Formula & Symmetry & Case & Theory & Result \\
\hline
CdO & F$\bar{4}$3m, No. 216 & (110)-oriented surface, t$_{film}$ = 7.3 Å & DFT (PBE) & mean distance to the nearest neighbour 2.160 Å; distance between the film's outermost nuclei 5.506 Å; shortest distance between two atoms 2.111 Å \\
fcc Co & - & (001)-oriented surface, t$_{film}$ = 8.7 Å & DFT (PBEsol) & mean distance to the nearest neighbour 2.418 Å; distance between the film's outermost nuclei 6.835 Å; shortest distance between two atoms 2.408 Å \\
wurtzite GaSb & - & (10$\bar{1}$0)-oriented surface, t$_{film}$ = 3.8 Å & DFT (r2SCAN) & mean distance to the nearest neighbour 2.620 Å; distance between the film's outermost nuclei 2.000 Å; shortest distance between two atoms 2.620 Å \\
WMo & Cmmm, No. 65 & (010)-oriented surface, t$_{film}$ = 11.1 Å & DFT (PBEsol) & mean distance to the nearest neighbour 2.663 Å; distance between the film's outermost nuclei 8.732 Å; shortest distance between two atoms 2.646 Å \\
CoGa & - & (110) film, approx. thickness 12 Å, Ti instead of the outermost Ga & DFT (PBE) & mean distance to the nearest neighbour 2.470 Å; height between the outermost atoms 10.44 Å; distance from a replaced site to the nearest atom of the rest of the film 2.514 Å \\
Sn$_2$SSe$_3$ & Pc, No. 7 & sheet, 1 monolayer & r²SCAN+D3(BJ) & mean distance to the nearest neighbour 2.644 Å; height between the outermost atoms 3.190 Å; lattice constant a 6.544 Å; lattice constant b 7.561 Å \\
TiGeSi & F222, No. 22 & (110)-oriented surface, t$_{film}$ = 6.4 Å & DFT (PBE) & mean distance to the nearest neighbour 2.477 Å; distance between the film's outermost nuclei 6.016 Å; shortest distance between two atoms 2.426 Å \\
Ga$_3$PAs$_2$ & Pmn2$_1$, No. 31 & (100)-oriented surface, t$_{film}$ = 5.9 Å & DFT (PBEsol) & mean distance to the nearest neighbour 2.391 Å; distance between the film's outermost nuclei 4.525 Å; shortest distance between two atoms 2.324 Å \\
CaBe$_2$As$_2$ & P$\bar{3}$m1, No. 164 & (11$\bar{2}$0)-oriented surface, t$_{film}$ = 5.7 Å & DFT (LDA) & mean distance to the nearest neighbour 2.337 Å; distance between the film's outermost nuclei 4.000 Å; shortest distance between two atoms 2.168 Å \\
Zn$_2$SSe & P3m1, No. 156 & (11$\bar{2}$0)-oriented surface, t$_{film}$ = 5.9 Å & DFT (PBE) & mean distance to the nearest neighbour 2.333 Å; distance between the film's outermost nuclei 4.359 Å; shortest distance between two atoms 2.269 Å \\
PbSi$_3$CGe$_3$ & Cm, No. 8 & (010)-oriented surface, t$_{film}$ = 3.8 Å & DFT (PBEsol) & mean distance to the nearest neighbour 2.194 Å; distance between the film's outermost nuclei 2.845 Å; shortest distance between two atoms 1.830 Å \\
PtCu$_5$ & C2/m, No. 12 & (100)-oriented surface, t$_{film}$ = 20.9 Å & DFT (r2SCAN) & mean distance to the nearest neighbour 2.503 Å; distance between the film's outermost nuclei 19.02 Å; shortest distance between two atoms 2.432 Å \\
MgCdZn$_3$Se$_5$ & R3m, No. 160 & (11$\bar{2}$0)-oriented surface, t$_{film}$ = 6.1 Å & DFT (PBEsol) & mean distance to the nearest neighbour 2.430 Å; distance between the film's outermost nuclei 4.710 Å; shortest distance between two atoms 2.365 Å \\
NiSe & P4/nmm, No. 129 & sheet, 4-layer & PBE+D3(BJ) & mean distance to the nearest neighbour 2.354 Å; height between the outermost atoms 18.57 Å; mean spacing of the layers 5.177 Å \\
Ti$_3$Cr$_2$N$_5$ & C2/m, No. 12 & (100)-oriented surface, t$_{film}$ = 17.0 Å & DFT (PBEsol) & mean distance to the nearest neighbour 1.973 Å; distance between the film's outermost nuclei 15.93 Å; shortest distance between two atoms 1.768 Å \\
InGaN$_2$ & I$\bar{4}$2d, No. 122 & (110)-oriented surface, t$_{film}$ = 3.4 Å & DFT (PBE) & mean distance to the nearest neighbour 1.908 Å; distance between the film's outermost nuclei 1.931 Å; shortest distance between two atoms 1.858 Å \\